Simulation summary

Cl segregant at the coincidence interface between Cu(111) and β-Si3N4(0001) (interfacial solute density of one atom per 0.50 nm², 9:1 surface cells in coincidence at 0°, Si3N4 side strained by -0.3% and -0.3%) was studied in RPBE (remark: the same calculation in r2SCAN missed its lab check; an idealized interface, with no sites tried inside the Si3N4; the conductor would break within itself first; the fracture surfaces are metastable; includes a transfer of charge that parted faces wouldn't have), where its Rice-Wang change in the work of separation per solute atom (negative if embrittling) (solute on the Si3N4 fracture surface) equals -1.68 eV. An O atom (bonded to 3 In and 1 Ga; 2.49 Å from the defect) at interstitial H (charge -1; as a hydroxyl; nearest metals Ga at 2.4 Å, In at 2.6 Å, In at 2.7 Å, In at 3.2 Å and In at 3.2 Å) in amorphous In-Ga-Zn oxide (In:Ga:Zn = 2:2:1) was studied in LAK on r²SCAN geometries (remark: such values missed their lab check; a learned potential made the glass; metals trap two of the electrons, and in HSE06 such forms are almost never as stable as charge +1; includes a lasting rearrangement of the glass), where its quadrupole coupling C_Q of ¹⁷O equals 1.51 MHz. the trigonal Ni2Al3(01-12) surface (space group P-3m1) (axes: 4.0 × 4.0 × 4.9 Å) was studied in RPBE//rev-vdW-DF2 (remark: not checked against measurements), where its work function equals 4.57 eV. Within r2SCAN meta-GGA, a Ga atom (bonded to 4 O; 3.32 Å from the defect) at an O vacancy (charge +2; the missing O was bonded to 2 In and 2 Ga; nearest metals In at 2.3 Å, Ga at 2.5 Å, In at 2.6 Å, Ga at 3.0 Å and Ga at 3.3 Å) in a-InGaZnO4 at a low density of 5.53 g/cm³ (remark: not checked against measurements; a learned potential made the glass; without the cell's charged background, about 0.2 eV higher per unit of positive charge; with the core hole its sign may differ) is found to have an initial-state Ga 1s binding-energy shift (relative to its element's mean in the defect-free film) of -0.07 eV and an initial-state Ga 1s binding-energy shift (relative to the same atom without the defect) of 0.03 eV. Within optB88-vdW//rev-vdW-DF2, Ti(CH3)Cp2 adsorbed on Al-terminated Al3Ti(110) (remark: the same calculation in rev-vdW-DF2 missed its lab check) is found to have a formation energy (against Ti(s), CH4(g) and H2(g)) of 9.73 eV. C-doped Σ3 (111)[1-10] symmetric tilt grain boundary of fcc Cu (1 solute atom per 0.66 nm²) was studied in r2SCAN meta-GGA (remark: this method missed its lab check), where its segregation energy from an interstitial site in bulk Cu (negative if bound) (most stable site) equals -0.04 eV. Within r²SCAN+rVV10, one K atom on a substrate-free 1H-WSe2 single layer with an isolated Se vacancy in the upper atomic plane of Se (TS for passing through the sheet) is found to have a height above the sheet's mid-plane of -1.14 Å, a Bader charge of K of 0.63 e, a Hirshfeld moment of K of 0.04 μB, a net spin moment of 1 μB, a shortest K-Se distance of 2.60 Å and a shortest K-W distance of 2.66 Å. perovskite-type KTaO3 (stress-free, space group Pm-3m, pseudocubic axes a ≤ b ≤ c) was studied in r²SCAN+rVV10 (remark: not checked against measurements; from finite fields, so perhaps 2-3% low), where its optical permittivity along a equals 4.87, its optical permittivity along b equals 4.88 and its optical permittivity along c equals 4.88. Within r²SCAN on r²SCAN+rVV10 geometries, a free-standing (001) slab of monoclinic (P21/c) ZrO2 with 8 cation layers (2 H2O(ads) per side per cell, cell area 27 Å²) (remark: the same calculation in r2SCAN+rVV10 missed its lab check) is found to have a surface energy (mean of both faces, relative to the crystal and free H2O at 0 K) of -0.09 J/m² and an energy change from the bare film (per H2O taken up, negative if favorable) of -1.405 eV. Within a collision-limit estimate on PBE0-D3(BJ), the gas-phase reaction InMe2(NSi2H6) → InMe2 + NSi2H6 (NSi2H6: disilylamido) (remark: not checked against measurements) is found to have a log10 of an upper bound on the high-pressure rate constant in s⁻¹ (200 °C) of -18.3, a log10 of an upper bound on the high-pressure rate constant in s⁻¹ (300 °C) of -11.6 and a log10 of an upper bound on the high-pressure rate constant in s⁻¹ (400 °C) of -6.9. Within HSE06 hybrid DFT, the point defect C_i in 4H-SiC (space group P63mc) (4H polytype, charge -1, spin 1/2, about Cs symmetry, nucleus: Si with 4 C at 1.78 to 1.90 Å, 1.78 Å from the atom with the most spin, the lower in isotropic coupling's size of 2 such) (remark: the isotropic part lacks core polarization) is found to have an isotropic ²⁹Si hyperfine coupling a of 31.2 MHz and an axial ²⁹Si hyperfine coupling b (A∥ = a + 2b) of 0.49 MHz. An F atom (in F4HW; bonded to W; accepting an H bond from O; one of 4 alike) of the adsorbed product of the step O-WF5* + Si2H6 → O-WHF4* + SiH2(SiH3)F (earlier: WF6 binds at O-H and loses F as HF) on hydroxylated α-cristobalite SiO2(101) (single silanols, 4.9 OH/nm²) (adsorbed at a surface density of 0.61 × 10¹⁴ per cm²) was studied in HSE06 ΔSCF on r²SCAN+rVV10 geometries (remark: not checked against measurements; the product may have lower forms; less sure, as electrons probably drifted into a level that the hole pulls down), where its core-level F 1s binding-energy shift (relative to F bonded to W in gaseous WF6) equals -2.44 eV. the dissociation of adsorbed NH3 into adsorbed NH2 and H on Cl-precovered Mo(110) (8.9 Cl atoms per nm²) (supercell area of 1.12 nm²) was studied in RPBE//rev-vdW-DF2 (remark: not checked against measurements; the layer rearranges into a higher form than its reference, and a lower one may exist), where its reaction energy (each species adsorbed separately) equals 0.26 eV. Within DFT-LDA, wurtzite ZnO with Li on 25% of the cation sites and In on 25% of the cation sites (stress-free, one quasi-random Zn24Li12In12O48 cell) (remark: not checked against measurements; the gap is narrow, which makes responses unsure) is found to have an electromechanical coupling kt² of 19.0 %. Within r²SCAN + spin-orbit coupling + Boltzmann transport with a constant mean free path, rhombohedral Lu3Pt4 (space group R-3) (DFT-r2SCAN optimised crystal structure) (remark: not checked against measurements) is found to have a transverse orbital magnetoresistance Δρ/ρ (averaged over three axes, with field times mean free path at 100 T nm) of 2.4 %, a transverse orbital magnetoresistance Δρ/ρ (averaged over three axes, with field times mean free path at 1000 T nm) of 58 %, a longitudinal orbital magnetoresistance Δρ/ρ (averaged over three axes, with field times mean free path at 100 T nm) of 1.2 % and a longitudinal orbital magnetoresistance Δρ/ρ (averaged over three axes, with field times mean free path at 1000 T nm) of 23 %. An O atom (bonded to C, and to Al of the surface) of intact adsorbed acetic acid on bare (110) face of NiAl (adsorbed at a surface density of 1.08 × 10¹⁴ per cm²) was studied in PBEsol ΔSCF on r²SCAN+rVV10 geometries (remark: its lab check passed, but had no case like this; at best metastable, as a reacted form is lower), where its core-level O 1s binding energy (from the Fermi level, calibrated to one measured line) equals 532.74 eV. Within RPBE, an unbroken, regular In-O bond in the vicinity of the a-SiO2-on-a-InGaZnO4 interface (model no. 2) (0.4 Å into the amorphous SiO2 from interface 1, total charge 0, reaction: In-O + HF → In-F + H-O) (remark: one path at one site in one model; the bonds that change differ from those named; the end is hardly a minimum; no saddle lies above both ends; not checked against measurements) is found to have a reverse barrier of 0.00 eV. monoclinic Pd5Pb3 (space group C2/c) (r²SCAN geometry, cell setting with c < b < a) was studied in r2SCAN meta-GGA, where its product ρλ of resistivity and mean free path (constant mean free path, from the conductivity's mean over directions) equals 18.0 ×10⁻¹⁶ Ω m². Hf0.5Zr0.5O2:Mg,W (3.12 and 3.12 cat%, respectively) in the monoclinic P21/c phase (zero external stress, random alloy modelled by one Hf15Zr15MgWO64 SQS) was studied in HSE06 hybrid DFT (remark: not checked against measurements), where its mean optical permittivity equals 4.41. A Zn atom (neighbours O at 1.91, 1.94, 2.06 and 2.10 Å; nearest metal Zn at 2.77 Å; 3.77 Å from the defect) at interstitial H (charge +1; as a hydroxyl; nearest metals Ga at 2.5 Å, Ga at 2.5 Å, In at 2.6 Å, Ga at 2.9 Å and Ga at 3.3 Å) in non-crystalline In–Ga–Zn oxide with [In]:[Ga]:[Zn] = 1:2:1 was studied in LAK ΔSCF on r²SCAN geometries (remark: not checked against measurements; a learned potential made the glass; without the cell's charged background, about 0.2 eV higher per unit of positive charge), where its core-level Zn 2p binding-energy shift (relative to its element's mean in the defect-free film) equals 0.29 eV. Within r²SCAN+rVV10, a ferroelectric Pca2_1 Hf0.5Zr0.5O2(001) film sandwiched between Mo(110) electrodes under short-circuit conditions (8 cation planes thick, ordered alloy, bcc Mo strained to fit the film, abrupt single-domain model, polarization counted from cubic fluorite, with Y in place of all the outermost cations and 1/2 O removed for each outermost cation at its top interface, polarized away from the top interface, planes counted from the interface that the polarization points away from) (remark: not checked against measurements) is found to have a density of states at the Fermi level in cation plane 1 of 0.081 per eV per cation, a density of states at the Fermi level in cation plane 2 of 0.0025 per eV per cation, a density of states at the Fermi level in cation plane 3 of 0.00017 per eV per cation, a density of states at the Fermi level in cation plane 4 of 1.6e-05 per eV per cation, a density of states at the Fermi level in cation plane 5 of 4.4e-05 per eV per cation and a density of states at the Fermi level in cation plane 6 of 0.00059 per eV per cation. Within B2GP-PLYP-D3(BJ)//ωB97X-D3(BJ), gaseous HNCO (name: isocyanic acid) (remark: not checked against measurements; the ion is at best metastable) is found to have an anion vertical detachment energy of 0.76 eV. Within ωB97M-V//ωB97X-D3(BJ), gaseous IrMe(CO) (name: carbonyl(methyl)iridium) is found to have a Ir 5d share of the orbital emptied by vertical ionization of 72 %, a Ir 6s share of the orbital emptied by vertical ionization of 24 % and a root-mean-square radius of the orbital emptied by vertical ionization of 1.3 Å. Within HSE06 on r²SCAN geometries, an added Ru atom in a-Al2SiO5 (ensemble mean over amorphous models, lowest-energy site in each) (remark: not checked against measurements; a learned potential made the glass) is found to have a transition level above valence band (+3/+2) of 1.39 eV, a transition level above valence band (+2/+1) of 2.62 eV, a transition level above valence band (+1/0) of 3.24 eV and a transition level above valence band (0/-1) of 4.39 eV.